DFT (LDA) run on WNi8 [I4/mmm] finished: formation energy = -0.1 eV/atom
DFT (r2SCAN) run on TiRhPtCu [Pmmm], P = 1.5 GPa finished: volume = 14 Å³/atom
DFT (r2SCAN) run on Ti2Nb2CrN5 [R3m] finished: formation energy = -1.4 eV/atom
DFT (r2SCAN) run on K2LiScBr6 [I4/m], +0.75% biaxial strain in the (001) plane finished: volume = 30 Å³/atom
MACE-MPA-0 (machine-learned potential) run on MgGe2O5 [P-1] finished: lowest optical phonon at the zone centre (negative if imaginary) = 137.3 cm⁻¹
DFT (r2SCAN) run on CsAlS2 [C2/c] finished: electron effective mass = 0.34 m_e
DFT (r2SCAN) run on SrZrTeO6 [P312] finished: calculated smallest direct gap = 3.489 eV
v2-sregTM run on Ba2PdNiSb2 [P-6m2], under biaxial strain of -1.2% in the (0001) plane finished: density of states within about 0.2 eV of the Fermi level = 0.738 states/eV per atom, spin polarisation near the Fermi level = -20.06 %, largest spin moment on one atom = 0.192 μB
hybrid DFT (HSE06) run on Ta4Mo3Ir [Pmmm] finished: bulk modulus = 261 GPa
DFT (r2SCAN) run on HfZr2Ru4Ge2Si2 [Immm] finished: density of states within about 0.4 eV of the Fermi level = 0.573 states/eV per atom, shear modulus (Hill average) = 87.89 GPa, Young's modulus (Hill average) = 229.9 GPa, Poisson's ratio (Hill average) = 0.308, longitudinal speed of sound in a polycrystal = 5.880 km/s, transverse speed of sound in a polycrystal = 3.098 km/s
DFT (r2SCAN) run on Mg4Se2STe [I-42m] finished: volume = 27 Å³/atom
SevenNet-l3i5 (machine-learned potential) run on AgPbTeF [P4/nmm] finished: volume = 24 Å³/atom